Computed values

With r²SCAN on r²SCAN+rVV10 geometries, we obtain for a free-standing HfO2 slab (parent phase: polar orthorhombic Pca21, orientation: (001), cation layers: 6) (polar axis [001], 2 × (O → NH) per side per 26 Å², surfaces named by the polarization before relaxation) (remark: not checked against measurements; the film left that phase as it relaxed, and what it became depends on the search; rough, as the bare film leaves this phase) an energy change from the bare film (per O replaced by NH, taking up NH3 and giving off H2O, negative if favorable) of 1.093 eV.

With r²SCAN+rVV10, we obtain for a free-standing (100) slab of tetragonal (P42/nmc) ZrO2 with 8 cation layers (1 oxygen per 37 Å² of each face exchanged for 2 chlorine apiece, indices for lattice parameters 3.6, 3.6 and 5.2 Å) (remark: not checked against measurements; rough, as the bare film leaves this phase) an energy change from the bare film (per O replaced by 2 Cl, taking up HCl and giving off H2O, negative if favorable) of -2.130 eV.

Calculations on a free-standing Hf0.5Zr0.5O2 slab (parent phase: polar orthorhombic Pca21, orientation: (011), cation layers: 8) (polar direction c, Hf/Zr/Hf/Zr plane sequence, per 37 Å² cell the positive face gains 1 F⁻ and the negative face has as many O replaced with F) with r²SCAN on r²SCAN+rVV10 geometries (remark: not checked against measurements; rough, as the bare film leaves this phase) yield an energy change from the bare film (per pair of charges put on the faces, taking up HF and giving off H2O, negative if favorable) of -2.123 eV.